First-principles data

Within HSE06-D3(BJ)//r2SCAN+rVV10 with a CCSD(T) cluster correction, the etch step (*Ge)2(*GeH)Ge• + CH3Cl(g) → (*Ge)2(*GeH)GeCl + CH3(g) (the dangling bond taking Cl from CH3Cl) on (2×1) Ge(100) with one hydrogen atom chemisorbed on each atom of the surface dimers (in-plane cell area of 1.28 nm²) (remark: not checked against measurements) is found to have an adsorption energy before reaction (negative if bound) of -0.27 eV, a reaction energy (from the separated reactants to the separated products) of -0.08 eV, a reaction energy (from the separated reactants to the adsorbed products, before desorption) of -0.13 eV and a desorption energy of the gaseous product of 0.05 eV.

Within r2SCAN+rVV10, the etch step (*N)2(*NH)SiBr + H2O(g) → (*N)2(*NH)Si(OH) + HBr(g) (H2O replacing Br) on β-Si3N4(0001) with 6.0 NH2 and 6.0 NH per nm² (1.50 nm² cell) (remark: not checked against measurements) is found to have an adsorption energy before reaction (negative if bound) of -0.55 eV, a reaction energy (from the separated reactants to the separated products) of 0.01 eV, a reaction energy (from the separated reactants to the separated products, at the best site found) of -0.34 eV and a reaction energy (from the separated reactants to the adsorbed products, before desorption) of -0.46 eV.

The reaction O-SiH3* + MeOH → O-SiH2(OMe)* + H2 (co-reactant's ligand exchange; following O-H* + SiH3(NiPr2) → O-SiH3* + HNiPr2; the grafted Si is bonded to one O of the surface) on (101) surface of α-cristobalite SiO$_{2}$ with 4.9 Q³ silanols per nm² (simulation cell of area 1.63 nm²) was studied in rev-vdW-DF2//r2SCAN+rVV10 (remark: not checked against measurements), where its adsorption energy before reaction (negative if bound) equals -0.77 eV, its reaction energy (from the separated reactants to the separated products) equals -1.27 eV, its reaction energy (from the separated reactants to the adsorbed products, before desorption) equals -1.33 eV and its desorption energy of the gaseous product equals 0.06 eV.

Within HSE06-D3(BJ)//r2SCAN+rVV10, the ligand transfer F* + CCl4 → Cl* + CFCl3, which hands Cl to a top Al atom (originally bonded to 2 O and 2 F) on non-crystalline Al$_{2}$O$_{3}$ with 7.2 F atoms per square nanometre (cell area 1.11 nm²) (remark: not checked against measurements; one patch of a glass that a learned potential made; the surface is metastable, as it has a lower form) is found to have an adsorption energy before reaction (negative if bound) of -0.66 eV, a reaction energy (from the separated reactants to the separated products) of -0.06 eV, a reaction energy (from the separated reactants to the adsorbed products, before desorption) of -0.53 eV and a desorption energy of the gaseous product of 0.47 eV.

Within rev-vdW-DF2//r2SCAN+rVV10, the ligand transfer F* + SiCl4 → Cl* + SiFCl3, which hands Cl to a top Mg atom (originally bonded to 5 F) on MgF$_{2}$(110) surface (cell area 1.58 nm²) (remark: not checked against measurements) is found to have an adsorption energy before reaction (negative if bound) of -0.57 eV and a reaction energy (from the separated reactants to the adsorbed products, before desorption) of -0.14 eV.

The etch step *TiF2 + HF(g) → *TiF2-F + H (on 1 O) (HF splitting its H-F bond) on anatase TiO$_{2}$(101) with a fluorinated surface of 5.2 terminal and 5.2 bridging F per nm² (in-plane cell area of 1.16 nm²) was studied in HSE06-D3(BJ)//r2SCAN+rVV10 (remark: not checked against measurements), where its adsorption energy before reaction (negative if bound) equals -0.20 eV and its reaction energy (from the separated reactants to the product) equals 0.70 eV.

The etch step (*Si)2SiI2 + I2(g) → (*Si)SiI3 + *SiI (I2 breaking the Si-Si back bond; once the site has reacted with 1 HI) on slab of Si(111) whose top-layer atoms are each capped with one H (in-plane cell area of 1.15 nm²) was studied in rev-vdW-DF2//r2SCAN+rVV10 (remark: not checked against measurements), where its adsorption energy before reaction (negative if bound) equals -0.64 eV.

The ligand transfer F* + CH3COOH → CH3COO* + HF, which hands CH3COO to a top Li atom (originally bonded to 5 F) on LiF(100) surface (cell area 1.18 nm²) was studied in HSE06-D3(BJ)//r2SCAN+rVV10 (remark: not checked against measurements), where its adsorption energy before reaction (negative if bound) equals -0.69 eV.

Within RPBE//r2SCAN+rVV10, the reaction Ga(CH3)3(g) → Ga(CH3)2* + CH3* (dissociative adsorption; Ga(CH3)2 goes to the Sb atom and CH3 to the Ga atom) at two bonded surface atoms (bare Ga and bare Sb) on clean GaAs(110) (1.35 nm² cell) (remark: not checked against measurements) is found to have an adsorption energy before reaction (negative if bound) of 0.29 eV and a reaction energy (from the separated reactants to the product) of 0.07 eV.

Within ωB97M-V//r2SCAN+rVV10, the ligand transfer F* + HCl → Cl* + HF, which hands Cl to a top Sn atom (originally bonded to 6 F) on SnF$_{4}$(001) surface (cell area 1.65 nm²) (remark: not checked against measurements) is found to have an adsorption energy before reaction (negative if bound) of -0.25 eV and a reaction energy (from the separated reactants to the separated products) of -0.36 eV.

Within RPBE//r2SCAN+rVV10, the ligand transfer F* + Hacac → acac* + HF, which hands acac to a top Al atom (originally bonded to 5 F) on 5-fold site of α-AlF$_{3}$(01$\bar{1}$2) (cell area 1.92 nm²) (remark: not checked against measurements) is found to have an adsorption energy before reaction (negative if bound) of -0.99 eV and a reaction energy (from the separated reactants to the separated products) of -0.22 eV.

The reaction GaCl3(g) + H* → GaCl2* + HCl(g) (exchange with a surface group; the molecule's Cl atom bonds to the surface group's H atom, and the rest of the molecule stays on the surface) at a surface P atom on H-terminated GaP(001)-(2×2) (all dimers bearing one H, surface cell of 1.18 nm²) was studied in HSE06-D3(BJ)//r2SCAN+rVV10 (remark: not checked against measurements), where its adsorption energy before reaction (negative if bound) equals -1.99 eV, its reaction energy (from the separated reactants to the separated products) equals 0.17 eV, its reaction energy (from the separated reactants to the adsorbed products, before desorption) equals -0.26 eV and its desorption energy of the gaseous product equals 0.43 eV.